Simulation summary

HgAuSr$_{2}$GeAs (Pmma, orthorhombic) / r²SCAN+rVV10 / E$_{f}$: -0.82 eV/atom
titanium borate (C2/c, monoclinic) / r²SCAN+U / E$_{f}$: -2.96 eV/atom